DFT results

(1 1 0) Ce3GaC surface in Pm-3m, no. 221 by r2SCAN meta-GGA (remark: perhaps lowered by a distortion) → surface energy per unit area 0.9 J m⁻²